Simulation summary

Mo₃Ho₂Si₄ (space group P2₁/c) by r²SCAN => density of states at the Fermi energy 0.32 per eV per atom
Al₂Pd₃Y (space group P6/mmm) by r²SCAN => Y 4d orbital occupancy per atom 1.9, Y 4d-band center vs. EF (occupied states) -2.54 eV, Pd 4d orbital occupancy per atom 9.3, Pd 4d-band center vs. EF (occupied states) -3.83 eV, Al 3p orbital occupancy per atom 2.2, Al 3p-band center vs. EF (occupied states) -3.53 eV
Sc2HfGa2 (space group P4/mbm) by r²SCAN => shear elastic modulus 56.0 GPa, Young's modulus E 140 GPa, lateral contraction ratio ν 0.25, density ρ 6.81 g/cm³, bulk modulus 92.9 GPa, universal anisotropy index A^U 1.1
Ti₈O₁₅ (space group P1) by r2SCAN+U => bulk modulus 199 GPa
YMn2Ga2C (space group P4/mmm) by r²SCAN (remark: metallic, and in good metals electrons carry most of the heat) => bulk/shear modulus ratio 1.50, longitudinal sound velocity 5.81 km s⁻¹, transverse speed of sound 3.45 km s⁻¹, average sound velocity 3.82 km s⁻¹, θ_Debye 461 K, glass limit of κ_lat 1.2 W/(m·K)
CdCaCs₂As₂ (space group P-4m2) by r2SCAN+SOC => spin splitting ΔEVB 0.00 meV, conduction band spin-splitting energy 0.00 meV, coefficient α of the linear-in-k spin splitting in the conduction band 0.06 eV Å
GaAgTe₃ (space group C2/c) by r2SCAN+rVV10 => E_form -0.15 eV per atom
MgZrIrCu (space group F-43m) by r²SCAN => DOS at EF with SOC 0.58 per eV per atom, cohesive energy including spin-orbit coupling 4.89 eV per atom